DFT results

We ran PET-OMat-S (machine-learned potential) on the Pb3 S4 Se1 Sn2 (100) surface (I4mm) (6.2 Å film) and found that its γ_surf is 0.40 J/m2. We ran PBEsol+D3(BJ) on the (010) surface of InAlPSb (Cc) (17.0 Å film) (remark: doubtful: it includes the strain energy of another functional's geometry) and found that its γ_surf is 0.92 J/m2. When the (010) surface of PdZn5 (Cmmm) (17.3 Å film) is calculated with r2SCAN, the γ_surf is 1.26 J/m2. When the Cd1 K4 Mg1 Sn2 (11-20) surface (P-6m2) (10.4 Å film) is calculated with r2SCAN+rVV10 (remark: doubtful: it includes the strain energy of another functional's geometry), the γ_surf is 0.41 J/m2.